1. amorphous In-Ga-Zn oxide (In:Ga:Zn = 2:1:1), O atom (bonded to 2 In and 1 Zn; 3.94 Å from the defect) at an O vacancy (charge +2; the missing O was bonded to 2 In and 1 Ga; nearest metals In at 2.0 Å, In at 2.3 Å, Ga at 2.5 Å, In at 3.1 Å and In at 3.4 Å): r2SCAN meta-GGA (remark: such values missed their lab check; a learned potential made the glass; includes a lasting rearrangement of the glass) ¹⁷O C_Q 4.16 MHz, asymmetry η<sub>Q</sub> of the quadrupole coupling tensor 0.50
2. hydroxylated α-Al<sub>2</sub>O<sub>3</sub>(0001) slab carrying 15.3 bridging OH groups per square nanometer of surface, Cl atom (bonded to Ta; accepting 2 H bonds from O; one of 5 alike) of intact adsorbed TaCl5, areal coverage of 0.73 per square nanometer: r²SCAN ΔSCF on r²SCAN+rVV10 geometries (remark: not checked against measurements; a bond of the surface opens) ΔBE Cl 2p3/2 vs. gaseous TaCl<sub>5</sub> reference averaged over 5 Cl atoms bonded to Ta -2.72 eV, initial-state Cl 2p3/2 core-level shift vs. Cl bonded to Ta in gas-phase TaCl<sub>5</sub>, averaged over 5 such atoms -1.89 eV, chlorine 2p3/2 shift, final-state (screening) part, relative to Cl bonded to Ta in gaseous TaCl<sub>5</sub>, averaged over 5 such atoms -0.83 eV
3. H atom adsorbed on Rh(111) precovered with 1.9 methylcyclopentadienyl (MeCp) groups per nm², 1.57 nm² of surface per periodic cell: rev-vdW-DF2 (remark: this method missed its lab check on clean surfaces; the clean surface's cell may differ in width) change in adsorbate binding energy from the clean surface (positive = weakened, negative = strengthened) 0.03 eV
4. P adatom on Ti(0001): RPBE (remark: not checked against measurements) E<sub>b</sub> of the adatom relative to the free atom (negative = bound) -5.194 eV
5. a-In<sub>2</sub>O<sub>3</sub>, O atom (bonded to 4 In; 3.42 Å from the defect) at an O vacancy with one H 3.8 Å away (charge -1; as H on metal; the missing O was bonded to 3 In; the metals nearest to the vacant site are In at 1.8 Å, In at 1.9 Å, In at 2.2 Å, In at 3.5 Å and In at 3.5 Å): HSE06 on r²SCAN geometries (remark: such values missed their lab check; a learned potential made the glass; it may ionize in a larger cell; metals trap two of the electrons, and in HSE06 such forms are almost never as stable as charge +1) ¹⁷O C_Q 1.54 MHz
6. Cu [Fm-3m], Co-O pair (Co on Cu's site and interstitial O), 108-site supercell, 1.91 Å apart, sharing 4 host neighbours, O beside 5 Cu: r2SCAN meta-GGA change in relaxation volume upon pair formation -0.7 Å³, maximum host-atom displacement 0.18 angstrom, QTAIM atomic charge q(Co) 0.35 e, closest Co-Cu contact 2.46 angstrom, off-center displacement of Co 0.15 angstrom, QTAIM atomic charge q(O) -1.14 e
7. interstitial O in amorphous In-Zn-O with an In/Zn atomic ratio of 1/5, site that relaxes to a peroxide ion in charge state 0, with one O bonded to two In at 2.16 and 2.21 Å and the second O to two Zn at 1.97 and 2.00 Å, E<sub>F</sub> = E<sub>CBM</sub>, μ referenced to ½O<sub>2</sub>: HSE06 hybrid DFT (remark: a learned potential made the glass; not checked against measurements, and a related check on crystals missed; one site in one model; includes a lasting rearrangement of the glass) E^f (q = -2) -1.13 eV
8. amorphous phase of In-Ga-Zn-O with 5:1:3 cation stoichiometry, O atom (bonded to 3 In and 1 Zn; 3.84 Å from the defect) at interstitial H (charge +1; as a hydroxyl; nearest metals Zn at 2.4 Å, Zn at 2.5 Å, Zn at 2.5 Å, In at 2.6 Å and In at 2.7 Å): r2SCAN meta-GGA (remark: not checked against measurements; a learned potential made the glass; the structure isn't a minimum in HSE06; includes a lasting rearrangement of the glass; without the cell's charged background, about 0.2 eV higher per unit of positive charge; with the core hole its sign may differ) initial-state ΔBE(O 1s) vs. the O mean in the defect-free film -0.13 eV, initial-state O 1s core-level binding energy shift relative to the same atom in the defect-free structure -0.22 eV
9. amorphous In-Ga-Zn oxide (In:Ga:Zn = 1:4:1), Ga atom (with a share of the trapped electrons; neighbours O at 1.89, 1.94 and 1.95 Å; nearest metal Ga at 2.60 Å; 2.54 Å from the defect) at interstitial H (charge -1; as a hydroxyl; nearest metals Ga at 2.4 Å, Ga at 2.4 Å, Ga at 2.5 Å, In at 2.6 Å and Ga at 2.8 Å): r²SCAN ΔSCF (remark: not checked against measurements; a learned potential made the glass; metals trap two of the electrons, and in HSE06 such forms are almost never as stable as charge +1; includes a lasting rearrangement of the glass; without the cell's charged background, about 0.2 eV higher per unit of positive charge) Ga 2p binding energy relative to the average for gallium in the defect-free film -0.20 eV
10. bare anatase TiO2(101), etch step *Ti + *OH + HBr(g) → *Ti-Br + H2O(g) (HBr turning OH into H2O; once the site has reacted with 1 HBr), 1.16 nm² cell: RPBE//r²SCAN+rVV10 (remark: not checked against measurements; a higher saddle may lie on the way; includes a rearrangement after desorption; the barrier may be largely the molecule's release from another site) effective activation energy E<sub>a</sub>,eff (largest rise from any state to any subsequent state, desorption included) 0.51 eV
11. PbZr<sub>0.5</sub>Ti<sub>0.5</sub>O<sub>3</sub>(001) thin-film capacitor (polar tetragonal P4mm phase) with Ni-terminated NiAl(001) electrodes at zero bias (short circuit), 16 cation planes thick, ending in (Zr,Ti)O2 below and PbO above, ordered alloy, CsCl-type NiAl strained to fit the film, abrupt single-domain model, polarized away from the top interface, planes counted from the interface that the polarization points away from: r²SCAN+rVV10 (remark: not checked against measurements) LDOS at E<sub>F</sub> (cation plane 7) 2.7e-06 per eV per cation, LDOS at E<sub>F</sub> (cation plane 8) 1.5e-06 per eV per cation, LDOS at E<sub>F</sub> (cation plane 9) 1.2e-06 per eV per cation, LDOS at E<sub>F</sub> (cation plane 10) 1.5e-05 per eV per cation, LDOS at E<sub>F</sub> (cation plane 11) 1.8e-05 per eV per cation, LDOS at E<sub>F</sub> (cation plane 12) 0.00044 per eV per cation
12. HfO<sub>2</sub>-covered GaN(0001), O atom (bonded to 3 Hf at 2.05 to 2.14 Å; 3.0 Å from the defect's centre; 1.5 Å into the amorphous HfO2 from the interface at the N face (000-1) of GaN) at an N dangling bond (backed by three Ga) (charge -1; 1.1 Å into the GaN from the interface at the N face (000-1) of GaN) in a stack: PBEsol ΔSCF on HSE06 geometries (remark: atoms' shifts narrowly missed their lab check; one small model of the interface) O 1s binding energy shift relative to the average inside the defect-free amorphous HfO<sub>2</sub> -0.45 eV, O 1s binding energy shift due to initial-state effects, relative to the line averaged over the interior of the amorphous HfO<sub>2</sub> before the defect is introduced -0.34 eV, final-state contribution to the O 1s core-level shift relative to the mean line inside defect-free amorphous HfO<sub>2</sub> -0.11 eV
13. conversion of Ir(acac)(CO)<sub>2</sub>* to co-adsorbed Ir(acac)(CO)* and CO* on Ir(211) covered beforehand with 7.7 NH per nm², 1.82 nm² cell, acac: acetylacetonate: harmonic transition-state theory on RPBE//rev-vdW-DF2 (remark: it may split as it lands; the barrier may be far too high, as the path may not begin at the reactant's lowest pose; the surface itself rearranges; the layer rearranges into a higher form than its reference, and a lower one may exist; may be too fast, as any rise to the separated fragments isn't counted; the reactant is unbound in this method, so this means little) log10 of the rate constant of the forward reaction in s⁻¹ at 200 °C 5.7, log10 of the rate constant of the forward reaction in s⁻¹ at 300 °C 6.9, log10 of the rate constant of the forward reaction in s⁻¹ at 400 °C 7.8
14. monoclinic HfO<sub>2</sub> [P2<sub>1</sub>/c], nearest-neighbor N<sub>O</sub>–Ca<sub>Hf</sub> pair, charge +2, spin 1/2, on the O site with 3 Hf at a mean 2.08 Å, about C1 symmetry, nucleus: O with 3 Hf at 2.05 to 2.12 Å, 2.59 Å from the atom with the most spin: HSE06 hybrid DFT ¹⁷O isotropic hyperfine coupling constant -4.54 MHz, ¹⁷O anisotropic hfi parameter (A∥ − a)/2 -3.75 MHz, ¹⁷O quadrupole coupling constant -1.01 MHz, asymmetry of the EFG tensor 0.43, Voronoi spin population of the atom 0.020 electrons, s contribution to the site's PAW-sphere spin magnetisation 0.001 electrons
15. gaseous FeMe2, name: dimethyliron: binary-encounter-Bethe (BEB) theory on G0W0 levels//ωB97X-D3(BJ) (remark: not checked against measurements) peak total electron-impact ionisation cross-section 10.5 Å², E(σ<sub>max</sub>) for electron-impact ionization 77 eV
16. gas-phase dissociative electron attachment e⁻ + TeCl(NEt2) → Te(NEt2)⁻ + Cl: PBE0-D3(BJ)//ωB97X-D3(BJ) (remark: not checked against measurements) thermochemical threshold E<sub>th</sub>(0 K) 1.17 eV
17. the gas-phase dissociation Mg(NMe2)(OH)⁺ → Mg(OH) + NMe2⁺ (rearranged): ωB97M-V//ωB97X-D3(BJ) (remark: not checked against measurements; a structure keeps a stray imaginary mode) D(0 K) 1.31 eV
18. Si-N bond breaking by HF(aq) plus H<sub>3</sub>O⁺(aq) in SiBN modeled as a SiF<sub>3</sub>-NHBH<sub>2</sub> cluster, with 3 extra water molecules treated explicitly, 1 mol L⁻¹ preassembled etchant, via an associative pathway: DLPNO-CCSD(T)/CBS//B3LYP-D4 plus ωB97M-V/SMD solvation (remark: this method missed its lab check; ωB97M-V's Si-N barriers are far below those from measured etch rates) effective activation Gibbs energy at 25 °C (maximum rise above the lowest preceding minimum, reactants included) 58.7 kJ mol⁻¹, log10 k (Eyring, per bond, k in s⁻¹, 25 °C, 1 M preassociated etchant) 2.5
19. gaseous Co(OAc)3, name: tris(acetato)cobalt: binary-encounter-Bethe (BEB) theory on G0W0 levels//ωB97X-D3(BJ) (remark: not checked against measurements) peak total electron-impact ionisation cross-section 26.8 Å², E(σ<sub>max</sub>) for electron-impact ionization 93 eV
20. post-reaction complex of the gas-phase protolysis Hf(CH<sub>3</sub>O)<sub>4</sub> + PH<sub>3</sub> → Hf(CH<sub>3</sub>O)<sub>3</sub>(PH<sub>2</sub>) + CH<sub>3</sub>OH, singlet state: r²SCAN-D4//ωB97X-D3(BJ) (remark: not checked against measurements) enthalpy relative to the separated reactants at 298 K 53.1 kJ mol⁻¹
21. hydroxylated w-ZnO(10-10), 3.0 OH_t + 3.0 OH_b + 3.0 H<sub>2</sub>O per nm², surface Zn atom (bonded to 4 O, and to O of the adsorbate; 1.4 Å below the adsorbate-free surface's top heavy atom) beside reacted HCOOH (split into CHO2 (on Zn) and H (on O)), areal coverage of 0.75 per square nanometer: r²SCAN+rVV10 (remark: other products may be lower) shortest Zn–O bond length 1.98 angstrom, largest bonded Zn–O distance 2.06 angstrom, Zn(surface)-O(adsorbate) bond distance 2.24 angstrom
22. SiO2 on the polar faces of GaN, Si atom (bonded to 3 O at 1.62 to 1.65 Å and 1 Ga at 2.48 Å; 1.7 Å from the defect's centre; 1.7 Å into the amorphous SiO2 from the interface at the Ga face (0001) of GaN) at an O vacancy (charge 0; 0.7 Å into the amorphous SiO2 from the interface at the Ga face (0001) of GaN) in a stack: HSE06 ΔSCF (remark: atoms' shifts narrowly missed their lab check; one small model of the interface; the frozen core made Si's shifts 12% too large in test molecules) Si 2p binding energy shift relative to the average inside the defect-free amorphous SiO<sub>2</sub> -1.57 eV
23. Si0.5Ge0.5(100)-(2×1), with one H on each dimer atom, etch step H2O2(g) → H2O (near the surface, with no covalent bond to it) + O (on the site's neighbour Si and a further Si), with the surface's Si-Si parted (the first reaction of H2O2 near the Ge-Si back bond of (*Ge)(*Si)(*SiH)GeH), near the site: one Si that starts bonded to Si at 2.34, Si at 2.36, Si at 2.39 and Ge at 2.40 Å, 1.22 nm² cell: RPBE//r²SCAN+rVV10 (remark: not checked against measurements; one random arrangement of the alloy) adsorption energy E<sub>ads</sub> before reaction (negative = exothermic) 0.14 eV, energy of the product state with respect to the non-interacting reactants -3.92 eV
24. Al(dmap)Cl2 adsorbed on Al/Cu-terminated θ-CuAl2(101), dmap: 1-dimethylamino-2-propoxide: rev-vdW-DF2 adsorption-induced change in zero-point energy 0.01 eV, Bader charge on the adsorbate (net) -0.47 e, Δφ on adsorption at 1.88 nm² per adsorbate -0.79 eV, highest unscaled harmonic adsorbate frequency ω<sub>max</sub> 3071 cm-1